crystal; space group; system; theory; remark; result
TaGe; Cmmm; -; r2SCAN meta-GGA; -; "density 10.91 g/cm^3; mean nearest-neighbour (NN) spacing 2.596 Å; a 2.915 Å; cell length b 5.100 Å; cell parameter along the c axis 5.191 Å; mean bond length between the Ta site and its 4 nearest neighbours 2.755 Å"
NiMoV2; P4/mmm; -; DFT-LDA; -; "density of states N(E) averaged over approximately E_F ± 0.2 eV 1.287 states/eV per atom; average band velocity magnitude at E_F 2.402 10⁵ m/s"
SnSmO; P4/nmm; -; MACE-MPA-0 (machine-learned potential); -; volume 22.0 Å^3/atom
HfNa2Cs2Te4; C222; -; MS2; doubtful: it includes the strain energy of another functional's geometry; formation energy per atom -1.02 eV/atom
AuZnGa2; Cmcm; -; HSE06 hybrid DFT; -; volume 17.7 Å^3/atom
NiAs-type TiTe; P63/mmc; at 3 GPa; GGA-PBEsol; -; "density of states N(E) averaged over approximately E_F ± 0.2 eV 0.582 states/eV per atom; average band velocity magnitude at E_F 2.180 10⁵ m/s"
CO2; Pbcn; -2.25% biaxial strain in the (100) plane, other dimensions held; r2SCAN meta-GGA; -; calculated E_g (direct) 7.258 eV
Cr2VTiN4; Pmm2; at 4.5 GPa; r2SCAN meta-GGA; -; "a 2.949 Å; cell length b 4.181 Å; cell parameter along the c axis 5.871 Å; density 5.938 g/cm^3; mean nearest-neighbour (NN) spacing 2.068 Å"
Ga6SeTe8; P3m1; -; r2SCAN+rVV10; -; "density 6.414 g/cm^3; mean nearest-neighbour (NN) spacing 2.743 Å; a 4.003 Å; cell parameter along the c axis 28.32 Å; mean bond length between the Ga site and its 6 nearest neighbours 2.830 Å"
AlCo; Pnma; -; HSE06 hybrid DFT; -; density of states N(E) averaged over approximately E_F ± 0.2 eV 0.437 states/eV per atom
K2ZrPoO6; Fm-3m; -; GGA-PBEsol; doubtful; static dielectric constant κ 23.6
ZnAgTe2; I-42d; ε = +3% along [110], all other strain components zero; r2SCAN meta-GGA; -; "mean nearest-neighbour (NN) spacing 2.681 Å; shortest bond length from Te to its first coordination sphere 2.653 Å; longest Te bond length in the first coordination shell 2.770 Å"
In2Ni2Au7; C2/m; -; r2SCAN meta-GGA; -; volume 18.2 Å^3/atom
GaCuSi2O6; R3; (0001) plane strained biaxially by -1%; HSE06 hybrid DFT; -; "a 4.697 Å; cell parameter along the c axis 13.75 Å; density 5.413 g/cm^3; mean nearest-neighbour (NN) spacing 1.796 Å; shortest bond length from Ga to its first coordination sphere 1.933 Å; longest Ga bond length in the first coordination shell 2.132 Å"
Ge2Sb2Se5; Cm; -; SevenNet-l3i5 (machine-learned potential); -; volume 27.3 Å^3/atom
WN; P63mc; (0001) plane strained biaxially by +1.6%; SCAN; -; density of states N(E) averaged over approximately E_F ± 0.4 eV 0.345 states/eV per atom